First-principles data

| Crystal | Space group | Theory | Result |
|---|---|---|---|
| NiMnAsO6 | P-31c | r2SCAN+U | ΔHf -1.39 eV atom⁻¹ |
| NaCeRhH₆ | F-43m | r2SCAN meta-GGA | Ce 5d partial density of states at the Fermi level per eV per Ce atom 0.50; Ce 4f partial density of states at the Fermi level per eV per Ce atom 1.25; Rh 4d partial density of states at the Fermi level per eV per Rh atom 0.44; H 1s partial density of states at the Fermi level per eV per H atom 0.046 |